DFT results

With PET-MAD-S 1.6 (machine-learned potential), we obtain for ordered Hf0.5Zr0.5O2(110) (I4_1/a) (3.6 Å film) a specific surface energy of 1.1 J/m^2.
With MACE-MPA-0 (machine-learned potential), we obtain for the (001) surface of tetragonal CsO2 (I4/mmm) (14.3 Å film) a specific surface energy of 0.2 J/m^2.
With PBEsol, we obtain for the (11-20) surface of Ga3AlP3As (R3m) (7.8 Å film) a specific surface energy of 0.8 J/m^2.
With PET-MAD-S 1.6+D3(BJ) (machine-learned potential), we obtain for Na3AsSe4(100) (P-42_1c) (11.1 Å film) a specific surface energy of 0.4 J/m^2.
With PET-MAD-S 1.6 (machine-learned potential), we obtain for ordered CdSe0.5Te0.5(11-20) (P3m1) (8.9 Å film) a specific surface energy of 0.2 J/m^2.
With PBEsol, we obtain for MoCoSi(110) (F-43m) (5.8 Å film) a specific surface energy of 2.3 J/m^2.
With r²SCAN, we obtain for γ-P3N5(100) (5.2 Å film) a specific surface energy of 2.0 J/m^2.
Calculations on Th2S3-type Ti2O3(001) (Pnma) (8.2 Å film) with PBEsol (remark: doubtful: it includes the strain energy of another functional's geometry) yield a specific surface energy of 2.0 J/m^2.
With PBE, we obtain for ordered Hf0.75Zr0.25O2(010) (Immm) (10.3 Å film) a specific surface energy of 1.1 J/m^2.
Calculations on B2 CoAl(110) (16.1 Å film) with PBEsol (remark: doubtful: it includes the strain energy of another functional's geometry) yield a specific surface energy of 2.4 J/m^2.
Calculations on the (11-20) surface of NbSi2C3 (P3m1) (4.7 Å film) with LDA (remark: doubtful: it includes the strain energy of another functional's geometry) yield a specific surface energy of 2.5 J/m^2.
Calculations on monoclinic Cu2GeS3(010) (Cc) (5.6 Å film) with r²SCAN yield a specific surface energy of 0.5 J/m^2.
With RPBE+D3, we obtain for the (001) surface of rock-salt MgS (Fm-3m) (7.8 Å film) a specific surface energy of 0.7 J/m^2.
Calculations on 2H-LiNbS2(10-10) (14.4 Å film) with revPBE (remark: doubtful: it includes the strain energy of another functional's geometry) yield a specific surface energy of 1.3 J/m^2.
With SevenNet-0 (machine-learned potential), we obtain for ordered ZnS0.5Se0.5(11-20) (R3m) (7.8 Å film) a specific surface energy of 0.4 J/m^2.
Calculations on the (110) surface of Hf2TaNbC4 (P4/mmm) (11.4 Å film) with PBE yield a specific surface energy of 1.5 J/m^2.
With MACE-MPA-0 (machine-learned potential), we obtain for CoNi2Si6(11-20) (P-3m1) (7.6 Å film) a specific surface energy of 1.3 J/m^2.
With PBEsol+D3, we obtain for Ga2AlP2As(11-20) (P3m1) (4.0 Å film) (remark: doubtful: it includes the strain energy of another functional's geometry) a specific surface energy of 0.8 J/m^2.
With PET-MAD-S 1.6 (machine-learned potential), we obtain for CdAl2SnSb4(010) (Cm) (9.0 Å film) a specific surface energy of 0.5 J/m^2.
With PBE, we obtain for HfAl(11-20) (P-6m2) (6.1 Å film) a specific surface energy of 1.4 J/m^2.
In the lab, Al (Fm-3m) shows a mean surface energy of 0.98 J/m² (crystal-vapor). Calculations on Al(110) (7.1 Å film) with LDA (remark: doubtful: it includes the strain energy of another functional's geometry) yield a specific surface energy of 1.1 J/m^2.
Calculations on Zr2PtNi(010) (Amm2) (5.1 Å film) with PBEsol yield a specific surface energy of 2.0 J/m^2.
Calculations on CaLa5(010) (C2/m) (7.5 Å film) with PET-OMat-S (machine-learned potential) yield a specific surface energy of 0.7 J/m^2.
Calculations on Ga3P2As(110) (Cmc2_1) (11.4 Å film) with PBEsol yield a specific surface energy of 0.7 J/m^2.
Measurements on Cu (Fm-3m) find a mean surface energy of 1.67 J/m² (near melting point). With PBE, we obtain for Cu(110) (7.5 Å film) (remark: doubtful: it includes the strain energy of another functional's geometry) a specific surface energy of 1.5 J/m^2.
Calculations on Ti4HgPbC2(11-20) (P-6m2) (4.7 Å film) with PBEsol yield a specific surface energy of 2.1 J/m^2.
Calculations on CdAs(010) (Pbca) (11.7 Å film) with PBEsol yield a specific surface energy of 0.5 J/m^2.
When ZrO2 (amorphous) is measured, the mean surface energy is 0.7 J/m² (surface enthalpy, derived from experimental data). With PBE, we obtain for ZrO2(100) (Pca2_1) (10.5 Å film) (remark: doubtful: it includes the strain energy of another functional's geometry) a specific surface energy of 1.1 J/m^2.
With PET-MAD-S 1.6 (machine-learned potential), we obtain for TaNb2CN2(010) (Immm) (8.8 Å film) a specific surface energy of 1.2 J/m^2.
Calculations on hexagonal Mn3Ga(0001) (4.2 Å film) with PBEsol (remark: doubtful: it includes the strain energy of another functional's geometry) yield a specific surface energy of 2.1 J/m^2.
With vdW-DF-C09, we obtain for Rh2O3(II)-type In2O3(100) (15.9 Å film) (remark: doubtful: it includes the strain energy of another functional's geometry) a specific surface energy of 1.5 J/m^2.
With PET-OMat-S (machine-learned potential), we obtain for the (001) surface of ZrGeO4 (I41/a) (8.0 Å film) a specific surface energy of 0.8 J/m^2.